DFT results

GeSi2 in Cm, +1.6% uniaxial strain along [010], other dimensions held by PET-OMat-S (machine-learned potential) => energy relative to the unstrained cell 2.376 meV/atom, uniaxial stress, positive in tension 2.025 GPa